First-principles data

| Formula | Symmetry | System | Functional | Remark | Reciprocal of the direction-averaged inverse hole effective mass [mₑ] |
|---|---|---|---|---|---|
| AuCsC2 | P42/mmc, tetragonal | - | BLYP+D3(BJ) | doubtful | 0.856 |
| Li4Pb2S5O | Cm | on the lattice of Li4Ge2S5O | r²SCAN | - | 0.876 |